Crystal; Space group; Case; Theory; Result
perovskite GaYO3 (001); Pnma; 7.9 Å thick; r²SCAN+D3(BJ); ionization energy 6.3 eV
Pd9Al2Bi; P4/mmm; Ni substituting for Pd (site 1 of 4), 1 in 36; r²SCAN; density of states within about 0.4 eV of the Fermi level 0.563 states/eV per atom
AlGa4In3As8; Cm; neutral indium self-interstitial, 32-atom supercell; r²SCAN; largest shift of a host atom 2.454 Å
Hf4PdCu; P4/mmm; neutral Pd-on-Cu antisite, 54-atom cell; GGA-PBEsol; density of states within about 0.4 eV of the Fermi level 0.640 states/eV per atom
GaCoRuGe (110); F-43m; 4.2 Å thick; r²SCAN+rVV10; surface energy 1.6 J/m²
Al6NiTi; C2/m; -; GGA-PBEsol; bulk modulus 110 GPa
AuZn3Pt8Ni8Sc4; Fmm2; -; r²SCAN; "density 12.26 g/cm³; mean distance to the nearest neighbour 2.547 Å; lattice constant a 9.556 Å; lattice constant b 10.61 Å; lattice constant c 13.91 Å; mean distance from Au to its 16 nearest neighbours 2.973 Å"
LuCsTe2; R-3m; -; HSE06; "theoretical widest gap near the Fermi level 1.995 eV; theoretical gap between filled and empty levels 1.995 eV"
MgCdS2; Pmmn; (010) surface, 10.6 Å film; HSE06; electron affinity 3.5 eV
Nb2ZrHf3N6; P-6m2; -; r²SCAN+SOC; density of states within about 0.4 eV of the Fermi level 0.325 states/eV per atom
Pt3Cs2Se4; Fmmm; selenium-site phosphorus, substituted fraction x = 1/16; TASK; "net spin moment of the cell 0.998 μB; largest spin moment on one atom 0.169 μB"
Cu3SbS4; Pmn2_1; antimony-site germanium, substituted fraction x = 1/4; r²SCAN; density of states within about 0.4 eV of the Fermi level 0.291 states/eV per atom